DFT results

r2SCAN ΔSCF on r2SCAN+rVV10 geometries predicts that an F atom (bonded to Cl) of intact adsorbed ClF3 on clean m-HfO2(-111) (surface coverage 0.76 nm⁻²) (remark: its lab check passed, but had no case like this; at best metastable, as a reacted form is lower; less sure, as electrons probably drifted into a level that the hole pulls down) has an E_B(F 1s) (adsorbate-free surface E_vac = 0, calibrated to one experimental line) of 689.56 eV.